crystal; system; functional; d_Si-O (new bond, final state) [Å]; d_H-O (new bond, final state) [Å]
low-cristobalite SiO2(101) with 4.9 single silanol groups per square nanometre; "reaction O-SiMe2(NMe2)* + H2O → O-SiMe(NMe2)(OH)* + CH4 (co-reactant's ligand exchange; following O-H* + SiMe2(NMe2)2 → O-SiMe2(NMe2)* + HNMe2; the grafted Si is bonded to one O of the surface), 1.63 nm² slab cell"; r2SCAN+rVV10; 1.69; 0.97